First-principles data

SCAN+rVV10 run on PdIn2 in I4/mcm finished: heat of formation = -0.43 eV/atom
DFT (r2SCAN) run on Cd2Zn3Se3Te2 in R3m, no. 160 finished: heat of formation = -0.66 eV/atom
DFT (r2SCAN) run on Nb2TaVGe2 in Immm, no. 71 finished: heat of formation = -0.46 eV/atom
MS0 run on MgTiCu4 in F-43m, no. 216 finished: heat of formation = -0.12 eV/atom
DFT-LDA run on Fe2PtGa3 in P4/mmm, no. 123 (remark: doubtful: it includes the strain energy of another functional's geometry) finished: heat of formation = -0.33 eV/atom
SevenNet-l3i5 (machine-learned potential) run on In4MnPd5 in P4/mmm (remark: not the ground state) finished: heat of formation = -0.45 eV/atom
DFT (PBEsol) run on CsHN2MoO9 in P21/c, no. 14 finished: heat of formation = -1.10 eV/atom
OFR2 run on Pb2ZnTe3 in Immm (remark: doubtful: it includes the strain energy of another functional's geometry) finished: heat of formation = -0.33 eV/atom
hybrid DFT (HSE06) run on Sc2Ru4GaIn in P4/mmm (remark: doubtful: it includes the strain energy of another functional's geometry) finished: heat of formation = -0.48 eV/atom
hybrid DFT (HSE06) run on SnSc2Se2Te2 in P1 finished: heat of formation = -1.14 eV/atom
MS-B86bl run on Ni5Al in P4/mmm, no. 123 finished: heat of formation = -0.18 eV/atom
DFT (PBEsol) run on La3ScBiSb3 in Amm2, no. 38 finished: heat of formation = -1.09 eV/atom
PBEsol+D3(BJ) run on CdBi2O4 in C2/m (remark: doubtful: it includes the strain energy of another functional's geometry) finished: heat of formation = -1.19 eV/atom
DFT (PBEsol) run on Ag3RuF7 in Cm, no. 8 finished: heat of formation = -1.25 eV/atom
mBEEF run on NbMoRuIr5 in Pmm2, no. 25 (remark: doubtful: it includes the strain energy of another functional's geometry) finished: heat of formation = -0.45 eV/atom
hybrid DFT (HSE06) run on AgCdPS4 in I-4 finished: heat of formation = -0.42 eV/atom